First-principles data

| compound | system | functional | remark | result |
|---|---|---|---|---|
| polar orthorhombic (Pca21) ZrO2 with Ga on 6.25% of the cation sites and compensating vacancies on 1.56% of the O sites | (111) film at 0% biaxial strain, one quasi-random Zr30Ga2O63 cell, single domain, axis 1 the long one and 3 along the polarization as counted from fluorite | DFT-LDA | not checked against measurements | elastic constant C11 348 GPa; elastic constant C22 391 GPa; elastic constant C33 389 GPa; elastic constant C23 137 GPa; elastic constant C13 120 GPa; elastic constant C12 149 GPa |
| wurtzite-structure Al0.67Sc0.33N with 16.7% of its cation sites occupied by Ga | (0001) film, εxx = εyy = -2%, single SQS cell (Al24Sc16Ga8N48), single ferroelectric domain | r²SCAN+rVV10 | not checked against measurements | elastic constant C11 323 GPa; elastic constant C12 163 GPa; elastic constant C13 137 GPa; elastic constant C33 271 GPa; elastic constant C44 82 GPa |
| polar orthorhombic (Pca21) Hf0.5Zr0.5O2 with Sc on 6.25% of the cation sites and Ta on 6.25% of the cation sites | stress-free, one quasi-random Hf14Zr14Sc2Ta2O64 cell, single domain, axis 1 the long one and 3 along the polarization as counted from fluorite | HSE | not checked against measurements | elastic constant C11 352 GPa; elastic constant C22 409 GPa; elastic constant C33 401 GPa; elastic constant C23 130 GPa; elastic constant C13 97 GPa; elastic constant C12 134 GPa |
| wurtzite-structure AlN with 8.33% of its cation sites occupied by Lu | (0001) film, εxx = εyy = -3%, single SQS cell (Al44Lu4N48), single ferroelectric domain | r²SCAN | not checked against measurements | elastic constant C11 414 GPa; elastic constant C12 177 GPa; elastic constant C13 123 GPa; elastic constant C33 408 GPa; elastic constant C44 97 GPa |
| wurtzite Zn0.67Mg0.33O with Be on 16.7% of the cation sites | stress-free, one quasi-random Zn24Mg16Be8O48 cell, single domain | GGA-PBEsol | not checked against measurements | elastic constant C11 213 GPa; elastic constant C12 115 GPa; elastic constant C13 105 GPa; elastic constant C33 203 GPa; elastic constant C44 48 GPa |
| wurtzite AlN with Zn on 8.33% of the cation sites and O on 8.33% of the anion sites | cell and ions relaxed to zero stress, one Al44Zn4N44O4 SQS cell, single ferroelectric domain | r²SCAN+rVV10 | not checked against measurements | elastic constant C11 382 GPa; elastic constant C12 136 GPa; elastic constant C13 108 GPa; elastic constant C33 371 GPa; elastic constant C44 112 GPa |
| wurtzite-structure Al0.83Sc0.17N with 12.5% of its cation sites occupied by Y | cell and ions relaxed to zero stress, one Al34Sc8Y6N48 SQS cell, single ferroelectric domain | r²SCAN | not checked against measurements | elastic constant C11 290 GPa; elastic constant C12 144 GPa; elastic constant C13 124 GPa; elastic constant C33 232 GPa; elastic constant C44 96 GPa |
| La,Ce-codoped polar orthorhombic (Pca2_1) ZrO2 with La on 12.5% and Ce on 6.25% of the cation sites and compensating vacancies on 3.12% of the O sites | mechanically free, single Zr26La4Ce2O62 SQS, monodomain, long axis as 1, polarization as 3, sign of P taken from the fluorite reference | GGA-PBEsol | not checked against measurements; the polar phase is strongly distorted | elastic constant C11 311 GPa; elastic constant C22 355 GPa; elastic constant C33 353 GPa; elastic constant C23 133 GPa; elastic constant C13 113 GPa; elastic constant C12 125 GPa |